Computed values

Q: What does DFT (r2SCAN) give for SrSi2O5 [Cmce]?
A: The effective mass of electrons is 0.45 m_0.

Q: What does r²SCAN+rVV10 give for AgBiSe2 [R-3m]?
A: The effective mass of electrons is 0.25 m_0.

Task: estimate the r²SCAN+rVV10 result for C4H4Br2CuN8O6 [P21/c].
Answer: effective mass of electrons 38.00 m_0

Q: What does r²SCAN+U give for Ra2YCu2CoO7 [Pmmm, no. 47]?
A: The effective mass of electrons is 0.68 m_0.

Q: What does r²SCAN+rVV10 give for Sn(CH3)2(SCN)2 [Pmmn, no. 59]?
A: The effective mass of electrons is 1.40 m_0.

Task: estimate the r²SCAN+rVV10 result for K3La2SmS6 [C2/m].
Answer: effective mass of electrons 0.65 m_0

Q: What does DFT (r2SCAN) give for BaPdV2O8 [P-3, no. 147]?
A: The effective mass of electrons is 8.20 m_0.

Task: estimate the r²SCAN+rVV10 result for Cs3TbEr2S6 [C2/m, no. 12].
Answer: effective mass of electrons 0.47 m_0

Q: What does r²SCAN+rVV10 give for AuAlTe2 [I-42m, no. 121]?
A: The effective mass of electrons is 0.33 m_0.

Q: What does r²SCAN+rVV10 give for La3MgAlSe7 [P63]?
A: The effective mass of electrons is 1.10 m_0.

Q: What does DFT (r2SCAN) give for Fr3TeF8 [I-42m]?
A: The effective mass of electrons is 11.00 m_0.

Task: estimate the r²SCAN+U result for Rb2Cu2NiF6 [C2/m, no. 12].
Answer: effective mass of electrons 0.73 m_0

Task: estimate the r²SCAN+rVV10 result for Na2LiBiBr6 [R3].
Answer: effective mass of electrons 1.20 m_0

Task: estimate the r²SCAN+rVV10 result for C14H15IO4S [P-1, no. 2].
Answer: effective mass of electrons 5.40 m_0

Task: estimate the DFT (r2SCAN) result for Ba4Sb2O9 [P63/mmc, no. 194].
Answer: effective mass of electrons 0.43 m_0

Q: What does DFT (r2SCAN) give for PbSb2O6-type strontium metaantimonate?
A: The effective mass of electrons is 0.43 m_0.

Q: What does DFT (r2SCAN) give for copper(III) oxide [Fdd2, no. 43]?
A: The effective mass of electrons is 1.30 m_0.

Task: estimate the r²SCAN+rVV10 result for Sr5Ca3Te8 [R-3m].
Answer: effective mass of electrons 0.39 m_0

Task: estimate the r²SCAN+U result for BiCrWO6 [P42nm, no. 102].
Answer: effective mass of electrons 4.70 m_0

Task: estimate the DFT (r2SCAN) result for SmBS3 [Pna21, no. 33].
Answer: effective mass of electrons 2.50 m_0

Q: What does r²SCAN+U give for Na4Ni5O10 [P-1]?
A: The effective mass of electrons is 7.70 m_0.

Task: estimate the r²SCAN+rVV10 result for C13H13FN2OS [P-1].
Answer: effective mass of electrons 21.00 m_0

Task: estimate the r²SCAN+rVV10 result for elpasolite CLYB.
Answer: effective mass of electrons 1.50 m_0

Q: What does r²SCAN+rVV10 give for C20H14CdN16S2 [P-1, no. 2]?
A: The effective mass of electrons is 3.70 m_0.

Q: What does r²SCAN+rVV10 give for C6H4ClNO3 [P21/c, no. 14]?
A: The effective mass of electrons is 2.70 m_0.

Q: What does r²SCAN+rVV10 give for Mn2TiS6 [P-3m1, no. 164]?
A: The effective mass of electrons is 0.76 m_0.

Q: What does DFT (r2SCAN) give for berlinite-type boron phosphate?
A: The effective mass of electrons is 0.56 m_0.

Task: estimate the DFT (r2SCAN) result for Ag2PtF8 [C2/m].
Answer: effective mass of electrons 5.50 m_0

Task: estimate the r²SCAN+U result for VO(OH) [Pnma].
Answer: effective mass of electrons 3.60 m_0

Q: What does r²SCAN+U+rVV10 give for V3SI3Br4 [Cm, no. 8]?
A: The effective mass of electrons is 7.10 m_0.

Task: estimate the r²SCAN+U result for ZnMn2O4 [Fddd].
Answer: effective mass of electrons 1.20 m_0

Q: What does r²SCAN+U+rVV10 give for CdMn2I6 [C2/m, no. 12]?
A: The effective mass of electrons is 1.80 m_0.